Calculated properties

Si(100)-(2×1), with one H on each dimer atom, reaction Si-H* + P(NMe2)3 → Si-P(NMe2)2* + HNMe2 (ligand exchange on a hydrogen-ended surface), 1.18 nm² cell by HSE06-D3(BJ)//r2SCAN+rVV10 with a ωB97M-V cluster correction (remark: not checked against measurements) => energy change on reactant adsorption (adsorbed minus separated) -0.57 eV, reaction energy from separated reactants to separated products -0.35 eV
α-cristobalite SiO2(101) with 4.9 single silanols per nm², reaction O-GaCl2* + Sb(SiMe3)3 → O-GaCl(Sb(SiMe3)2)* + SiMe3Cl (ligand swap with a co-reactant; following O-H* + GaCl3 → O-GaCl2* + HCl; the grafted Ga is bonded to one O and one OH of the surface), 1.63 nm² cell by r2SCAN+rVV10 (remark: not checked against measurements) => energy of adsorption before reaction, with negative values for bound states -1.44 eV, reaction energy from separated reactants to separated products -0.55 eV, reaction energy at the most stable site found, from separated reactants to separated products -1.01 eV, reaction energy excluding product desorption (separated reactants to adsorbed products) -1.23 eV, desorption energy of the gas-phase product 0.68 eV
β-Si3N4(0001) with 6.0 NH2 and 6.0 NH per nm², etch step (*N)2SiF2 + HF(g) → (*N)SiF3 + *NH (HF breaking the Si-N back bond; once the site has reacted with 1 HF; the site also has a dative bond to *NH2), 1.50 nm² cell by r2SCAN+rVV10 (remark: not checked against measurements) => energy of adsorption before the reaction step (negative if bound) -0.89 eV, energy of reaction, separated reactants to product -1.04 eV
hydrogen-terminated germanium (111) with one Ge-H bond per top-layer atom, etch step (*Ge)3GeCl + HCl(g) → (*Ge)2GeCl2 + *GeH (HCl breaking the Ge-Ge back bond), A<sub>cell</sub> = 1.25 nm² by HSE06-D3(BJ)//r2SCAN+rVV10 (remark: not checked against measurements) => energy change on adsorption of the intact reactant (negative if bound) -0.27 eV, relative energy of the product (separated reactants = 0) 0.52 eV
α-Al<sub>2</sub>O<sub>3</sub>(0001) hydroxylated to 15.3 bridging OH/nm², reaction O-H* + Cu(hfac)(vtms) → O-Cu(vtms)* + Hhfac (first ligand exchange; vtms = vinyltrimethylsilane), A<sub>cell</sub> = 1.37 nm² by rev-vdW-DF2//r2SCAN+rVV10 (remark: not checked against measurements) => energy change on reactant adsorption (adsorbed minus separated) -1.30 eV, reaction energy from separated reactants to separated products 0.71 eV, reaction energy from separated reactants to separated products at the most favorable site found 0.43 eV, energy change on going from infinitely separated reactants to surface-bound products, before any desorb 0.03 eV, E<sub>des</sub> of the gas-phase product 0.67 eV